Simulation summary

| Compound | System | Functional | Remark | Areal density of contacts from the film's Ti to the electrode's C [per nm²] | Shortest length of contacts from the film's Ti to the electrode's C [Å] | Mean length of contacts from the film's Ti to the electrode's C [Å] | Areal density of contacts from the film's Ti to the electrode's Ti [per nm²] | Shortest length of contacts from the film's Ti to the electrode's Ti [Å] | Mean length of contacts from the film's Ti to the electrode's Ti [Å] |
|---|---|---|---|---|---|---|---|---|---|
| (001)-oriented ferroelectric PbZr₀.₅Ti₀.₅O₃ film (P4mm) sandwiched between short-circuited TiC(001) electrodes | 16 cation planes thick, ending in (Zr,Ti)O2 below and PbO above, ordered alloy, rock-salt TiC strained to fit the film, abrupt single-domain model, polarized toward the top interface, at the interface that the polarization points away from | r2SCAN+rVV10 | not checked against measurements; the electrode is strained by up to 7.7% | 3.1 | 2.51 | 2.51 | 12.6 | 3.08 | 3.09 |